Simulation summary

V2O3 (C2/m) was studied in DFT (r2SCAN), where its density of states within about 0.4 eV of the Fermi energy equals 0.582 states/eV per atom. MgCa4 (P-42_1c) was studied in hybrid DFT (HSE06) (remark: doubtful: it includes the strain energy of another functional's geometry), where its formation enthalpy equals 0.05 eV atom⁻¹.